First-principles data

amorphous indium gallium zinc oxide with an atomic ratio of In:Ga:Zn = 4:1:1, In atom (bonded to 5 O; 3.59 Å from the defect) at an O vacancy holding two H (charge +2; as one H on metal and a hydroxyl; the missing O was bonded to 4 In; nearest metals In at 2.1 Å, In at 2.2 Å, In at 2.3 Å, In at 2.7 Å and In at 3.6 Å) by DFT (r2SCAN) (remark: such values missed their lab check, which had only other elements; a learned potential made the glass; includes a lasting rearrangement of the glass) -> indium-115 quadrupolar coupling C_Q 205 MHz, EFG asymmetry parameter η 0.22
phosphosilicate glass with one P to eight Si (modelled as Si32P4O74), reaction P-O + NH3 → P-NH2 + H-O of one molecule with one P-O bond, at one 1.58 Å bond picked for a low product, with the attacked P bonded to 4 O, and the leaving O to 1 P and 1 Si at an angle of 147° to the bond by r2SCAN+rVV10 (remark: barely checked against measurements; the glass is a bond-switching model; other bonds change too; probably about 0.2 eV too low, to judge by coupled cluster on molecules; the highest of 2 saddles; the H passes by way of another atom; includes the molecule's move from another atom, where it may react more easily; a higher saddle may lie on the way) -> E_act with respect to the molecule's most favorable state next to the bond 1.62 eV
gas-phase reaction GaF2 → GaF + F by a collision-limit estimate on PBE0-D3(BJ) (remark: not checked against measurements) -> log10 k∞ (s⁻¹), upper bound, 200 °C -15.5, log10 k∞ (s⁻¹), upper bound, 300 °C -10.1, log10 k∞ (s⁻¹), upper bound, 400 °C -6.3
gaseous SnCl3(OtBu), name: (tert-butoxo)trichlorotin by binary-encounter-Bethe (BEB) theory on Hartree-Fock orbitals with an ωB97M-V threshold (remark: not checked against measurements) -> total electron-impact ionization cross section at 12 eV 0.161 Å², total electron-impact ionization cross section at 15 eV 1.70 Å², total electron-impact ionization cross section at 20 eV 6.96 Å², total electron-impact ionization cross section at 30 eV 14.7 Å², total electron-impact ionization cross section at 50 eV 21.5 Å², total electron-impact ionization cross section at 70 eV 23.0 Å²
hydrolysis of the Ge-Ge bond in Ge(GeH3)F2-GeH3 (a cluster model of germanium) in aqueous solution, microsolvated by 3 additional waters, in pure water, direct adduct-free channel by ωB97M-V/C-PCM//B3LYP-D4 (remark: this method missed its lab check) -> Gibbs free energy of association of the separated reactants into the reactant complex at 25 °C 33.1 kJ mol⁻¹, ΔG‡ relative to separated reactants at 25 °C (TS1: Ge–O forming, Ge–Ge breaking, H transfer) 152.3 kJ mol⁻¹, Gibbs free energy of the intermediate (bond cleaved, new group on the central atom) relative to the separated reactants at 25 °C 144.4 kJ mol⁻¹, Gibbs free energy change from the separated reactants to the product complex at 25 °C 16.7 kJ mol⁻¹
H2 dissociation (H2* → 2 H*) on Ir(111) with 2.9 preadsorbed CH2CHCH2 per nm², 1.03 nm² of surface per periodic cell by r2SCAN+rVV10//rev-vdW-DF2 (remark: the same calculation in rev-vdW-DF2 missed its lab check on clean surfaces' barriers; the saddle is mainly another motion than the bond's breaking; the clean surface's value is doubtful) -> transition-state destabilization relative to the clean surface, both energies referenced to the gas (positive = less stable) 0.03 eV
alpha-ThSi2-type CaSi2, structure optimized with r2SCAN by HSE06 + Boltzmann transport with a constant mean free path (remark: not checked against measurements) -> three-axis-averaged transverse orbital Δρ/ρ(0) at Bℓ = 100 T nm (ℓ the mean free path) 2.4 %, three-axis-averaged transverse orbital Δρ/ρ(0) at Bℓ = 1000 T nm (ℓ the mean free path) 48 %, orbital Δρ∥/ρ0 averaged over three axes at Bℓ = 100 T·nm 0.97 %, orbital Δρ∥/ρ0 averaged over three axes at Bℓ = 1000 T·nm 17 %
the reaction SiH4* → SiH3* + H* on Mo(111) by optB88-vdW//rev-vdW-DF2 (remark: the same calculation in rev-vdW-DF2 missed its lab check; it probably has a faster way to split; no saddle was found on the path) -> barrier along the proposed path, relative to the adsorbed reactant 0.00 eV, apparent barrier along the proposed path, referenced to the gas-phase reactant -1.29 eV
gas-phase protolysis MoH2Cp2 + N2H4 → MoH(NH2NH)Cp2 + H2 by PW6B95-D3(BJ)//ωB97X-D3(BJ) (remark: the same calculation in ωB97M-V missed its lab check on activation energies; one step's saddle wasn't found in DFT) -> 298 K enthalpy of the transition structure for elementary step 1 of 2 on the singlet PES relative to infinitely separated reactants 254.3 kJ mol⁻¹
B interstitial at the (112)[1-10] symmetric tilt GB in C11b MoSi2, areal solute density 1/0.82 nm⁻² by DFT-PBEsol (remark: not checked against measurements) -> change in Griffith work of interfacial separation per solute atom (Rice-Wang, negative if embrittling), solute at the energetically preferred site on either fracture surface -0.54 eV
a free-standing (11-20) film of 10 cation layers cut from wurtzite (P63mc) ZnO, with 2 H2O taken up on each face per 29 Å² cell by r2SCAN+rVV10 (remark: not checked against measurements; sensitive to the arrangement of H) -> relaxation of the metal-layer spacing d_1,2 compared with the bulk crystal (first layer on the side with the higher vacuum energy level) 3.9 %, relaxation of the metal-layer spacing d_2,3 compared with the bulk crystal (first layer on the side with the higher vacuum energy level) -1.3 %, relaxation of the metal-layer spacing d_3,4 compared with the bulk crystal (first layer on the side with the higher vacuum energy level) 0.6 %, relaxation of the metal-layer spacing d_4,5 compared with the bulk crystal (first layer on the side with the higher vacuum energy level) -0.3 %, relaxation of the metal-layer spacing d_5,6 compared with the bulk crystal (first layer on the side with the higher vacuum energy level) 0.2 %, relaxation of the metal-layer spacing d_6,7 compared with the bulk crystal (first layer on the side with the higher vacuum energy level) -0.4 %
clean Cu(111), C atom (bonded to H, C and N; 4.3 Å above the adsorbate-free surface's top heavy atom) of intact adsorbed imidazole, adsorbate coverage of 1.14 per nm² by RPBE ΔSCF on r2SCAN+rVV10 geometries (remark: its lab check passed, but had no case like this; the hole is probably overscreened in this small cell; a charge-transfer final state, so the main line may lie higher) -> carbon 1s electron binding energy below the Fermi level after calibration against a single experimental peak 286.19 eV
C (Fd-3m), Fe on C's site, net spin 0 μB at charge 0 and 1 μB at charge -1 by HISS (remark: from an extrapolated curve; such barriers missed their lab check, and real ones can be far lower) -> classical thermal barrier for electron capture from the 1D configuration-coordinate model, starting charge state 0 2.21 eV
Ga(CH3)3 + OH → Ga(CH2)(CH3)2 + H2O (abstraction, gas phase) by r2SCAN-D4//ωB97X-D3(BJ) -> ΔHr(T = 298 K) -80.6 kJ mol⁻¹
clean Si(111)-2×2 with adatoms, band of the wag of SiH2 bonded to C and Si (mixed with the rock of CH3 bonded to Si; Si-C stretch of CH3 bonded to Si; one mode per cell) at the reacting site after the step SiH3CH3(g) → SiH2CH3* + H* (at an adatom and the nearest rest atom (bare Si and bare Si)), 1.5 nm² cell by r2SCAN+rVV10 (remark: the product may have lower forms) -> harmonic vibrational wavenumber ν̃ 676 cm^-1, harmonic frequency ω of the deuterated analog (D for H) 502 cm^-1
La-doped polar orthorhombic (Pca2_1) Hf0.5Zr0.5O2 with La on 6.25% of cation sites, compensating vacancies on 1.56% and uncompensated vacancies on 1.56% of the O sites, σ = 0, single SQS configuration, Hf15Zr15La2O62 by hybrid DFT (HSE06) (remark: not checked against measurements) -> direction-averaged clamped-strain static permittivity 24.0, direction-averaged optical permittivity 4.76, long-axis (a) static dielectric constant, strain-clamped 20.7, ε22^S (static) 25.2, low-frequency dielectric constant along [001], the polar axis, at constant strain 26.1